Calculated properties

At the DFT-HSE06 level, Ga on Si's site in diamond cubic Si (space group Fd-3m) (remark: shallow levels aren't counted) shows an equilibrium charge state over the whole gap of -1 e.
At the DFT-HSE06 level, the Liᵢ-In(Ge) complex in diamond-cubic Ge (remark: shallow levels aren't counted) shows an equilibrium charge state over the whole gap of 0 e.
According to DFT-HSE06, the Znᵢ-S(O) complex in wurtzite ZnO (remark: shallow levels aren't counted) has an equilibrium charge state over the whole gap of 2 e.
At the DFT-HSE06 level, Al on Zn's site next to Sn on Ga's site in InGaZnO4 (space group P2/m) (an ordered alloy) (remark: shallow levels aren't counted) shows an equilibrium charge state over the whole gap of 2 e.
According to DFT-HSE06, B on Ge's site next to B on Si's site in zinc-blende SiGe (space group F-43m) (an ordered alloy) (remark: shallow levels aren't counted) has an equilibrium charge state over the whole gap of -2 e.
At the DFT-HSE06 level, the Zn(Ga)-B(Ga) complex in ZB GaAs (remark: shallow levels aren't counted) shows an equilibrium charge state over the whole gap of -1 e.
According to DFT-HSE06, a C(Si) center in 3C-SiC (space group F4̄3m) (remark: shallow levels aren't counted) has an equilibrium charge state over the whole gap of 0 e.
According to DFT-HSE06, Sn on In's site next to Sn on In's site in CuAu-I ordered InGaAs2 (space group P-4m2) (an ordered alloy) (remark: Sn_In–Sn_In(+2) can rearrange into a lower defect; shallow levels aren't counted) has an equilibrium charge state over the whole gap of 2 e.